First-principles data

[transition-state theory on RPBE] a single Mo adatom on two layers of pseudomorphic W on Ru(0001) (remark: not checked against measurements; probably depends on the cell's size; the added element's arrangement is assumed; the prefactor is assumed, and may be tenfold off): rate per path of hopping in the easiest direction (25 °C) = 4.3e+09 s⁻¹, rate per path of hopping in the easiest direction (100 °C) = 2.3e+10 s⁻¹, rate per path of hopping in the easiest direction (250 °C) = 1.7e+11 s⁻¹, rate per path of hopping in the easiest direction (400 °C) = 5.6e+11 s⁻¹
[ωB97M-V//ωB97X-D3(BJ)] gas-phase ligand exchange Co(acac)2 + Si2H6 → CoH(acac) + CH3C(O)CHC(CH3)OSiH2SiH3, acac: acetylacetonate (remark: not checked against measurements): reaction enthalpy at 298 K = 152.0 kJ/mol, Gibbs energy of reaction at 100 °C and 1 bar = 137.0 kJ/mol, Gibbs energy of reaction at 200 °C and 1 bar = 132.6 kJ/mol, Gibbs energy of reaction at 300 °C and 1 bar = 128.0 kJ/mol, Gibbs energy of reaction at 400 °C and 1 bar = 123.4 kJ/mol
[ωB97M-V with measured sublimation enthalpies and rev-vdW-DF2's formation energy of the solid] reaction 2 Ni(acac)2(g) + 7/2 [Al(N(CH3)2)3]2(g) + 13/2 H2(g) → Ni2Al3(s) + 4 Al(N(CH3)2)2(acac)(g) + 13 HN(CH3)2(g), acac: acetylacetonate (remark: this method missed its lab check): reaction enthalpy at 298 K = -0.62 eV
[r2SCAN+rVV10 on rev-vdW-DF2 geometries] bare β-Ga2O3(010), ordered monolayer of the phosphonic acid C12H27O3P (R-PO(OH)2 → RPO3H* + H*, R = dodecyl, H* on a surface anion), coverage 4.37 molecules nm⁻², 3 per surface cell (remark: not checked against measurements; the uncoated surface has a lower, rebuilt form; protons moved, so the layer isn't quite the equation's product): reaction energy per molecule (from the uncoated surface and the gas, negative if favourable) = -4.49 eV
[HISS] monoclinic hafnium dioxide (space group P2_1/c), W–H defect pair (W(Hf)–H(i)), total magnetic moment 2 μB for q = -1 and 1 μB for q = -2, metastable configuration at q = -1 (remark: such values missed their lab check): vertical photoionization energy (electron release from charge -2) = 2.57 eV
[r2SCAN+rVV10 on rescaled rev-vdW-DF2 geometries] B out-diffusion at the Rh(100) surface, 1.7 at./nm² of B, subsurface-to-surface migration between the most stable sites, starting depth up to 2.15 Å (remark: not checked against measurements): overall barrier (without zero-point energy) = 0.19 eV
[r2SCAN+rVV10] polar orthorhombic (Pca21) Hf0.5Zr0.5O2 with Ga on 6.25% of the cation sites and P on 6.25% of the cation sites, stress-free, one quasi-random Hf14Zr14Ga2P2O64 cell (remark: not checked against measurements): Hill bulk modulus = 188 GPa, Hill shear modulus = 86 GPa
[r2SCAN meta-GGA] amorphous 5:1:3 indium-gallium-zinc oxide, Zn atom (bonded to 5 O at 2.02 to 2.17 Å), undefected host, quenched structure no. 6 (remark: such values missed their lab check; a learned potential made the glass): quadrupole coupling C_Q of ⁶⁷Zn = 14.9 MHz, field-gradient asymmetry η = 0.82
[LAK on r2SCAN geometries] amorphous oxide of In and Zn in the atomic ratio 2:1, In atom (neighbours O at 2.01, 2.07, 2.11 and 2.44 Å; H at 1.82 Å; nearest metal Zn at 2.97 Å; 1.82 Å from the defect) at an O vacancy holding one H (charge 0; as H on metal; the missing O was bonded to 3 In; nearest metals In at 2.1 Å, In at 2.2 Å, In at 2.8 Å, In at 2.9 Å and In at 3.5 Å) (remark: a learned potential made the glass; the structure isn't a minimum in HSE06; this form is never the stable one in HSE06): net s spin on the atom (in its PAW sphere) = 0.002 electrons, net p spin on the atom (in its PAW sphere) = 0.003 electrons, net d spin on the atom (in its PAW sphere) = 0.001 electrons
[HSE06 hybrid DFT] InAlP2 (space group P-4m2), Ir on In's site: zero phonon line (hole capture at charge -1) = 1.34 eV, relaxation energy (hole capture at charge -1) = 0.18 eV, mean phonon energy (hole capture at charge -1) = 36 meV, lower bound on the Huang Rhys factor (hole capture at charge -1) = 5.1, classical barrier to nonradiative capture (hole capture at charge -1) = 1.80 eV, emission peak if radiative (hole capture at charge -1) = 1.15 eV
[r2SCAN on HSE06 geometries] A-lanthanum(III) oxide, Ni substitutional on La (NiLa), charge +1, spin 2, about Cs symmetry, nucleus: Ni with 4 O at 1.86 to 1.93 Å, part of the defect and with the most spin (remark: transition-metal guests' couplings missed their lab check; a lower, rearranged state exists; the orbital term is left out, and may be large): axial ⁶¹Ni hyperfine coupling b (A∥ = a + 2b) = 13.0 MHz
[HSE06 on r2SCAN geometries] amorphous 5:1:6 indium-gallium-zinc oxide, Zn atom (neighbours O at 1.94, 1.99 and 2.14 Å; H at 1.58 Å; nearest metal Zn at 2.77 Å; 1.58 Å from the defect) at an O vacancy with one H 3.7 Å away (charge -1; as H on metal; the missing O was bonded to 2 In and 2 Zn; the metals nearest to the vacant site are Zn at 1.8 Å, In at 2.0 Å, Zn at 2.3 Å, In at 2.7 Å and In at 3.4 Å) (remark: such values missed their lab check; a learned potential made the glass; it may ionize in a larger cell; metals trap two of the electrons, and in HSE06 such forms are almost never as stable as charge +1): quadrupole coupling C_Q of ⁶⁷Zn = 24.9 MHz, field-gradient asymmetry η = 0.67
[harmonic transition-state theory on rev-vdW-DF2] reaction Mo(CH2CHCH2)Cp(CO)2* → Mo(CH2CHCH2)(CO)2* + (Cp)* on Mo(321) precovered with 10.8 NH per nm², surface cell area 1.67 nm² (remark: this method missed its lab check on clean surfaces' barriers; the path may rise further; only an estimate, as no saddle converged; may be too fast, as any rise to the separated fragments isn't counted): log10 of the reaction probability per collision from the gas (300 °C, if the layer doesn't block it) = -16.2
[HSE06+rVV10 on r2SCAN+rVV10 geometries] Nb single atom + V_Se(top) in free-standing GaSe monolayer (remark: the same calculation in r2SCAN+rVV10 missed its lab check): binding energy (at its deepest site, against the free atom, positive if bound) = 5.90 eV, energy relative to the free atom (at the transition state for passing through) = -2.18 eV, energy relative to an adatom on the pristine sheet (at its deepest site) = -4.57 eV, energy relative to an adatom on the pristine sheet (at the transition state for passing through) = -0.85 eV
[r2SCAN meta-GGA] Si (elemental silicon), Ge–C defect pair (Ge(Si)–C(i)), N↑ − N↓ equivalent to 1 μB at q = +1 and 0 μB at q = 0 (remark: such values missed their lab check): emission width at 0 K (electron capture at charge +1) = 0.12 eV
[HISS] a regular Al-Sn bond near the interface of amorphous Al2O3 on SnO(001), 0.7 Å into the SnO from interface 1, total charge 0, reaction: Al-Sn + NH3 → Al-NH2 + H-Sn (remark: one path at one site in one model; may include a change elsewhere in the stack; not checked against measurements): forward barrier = 3.01 eV, reverse barrier = 1.78 eV, reaction energy (final less initial state) = 1.23 eV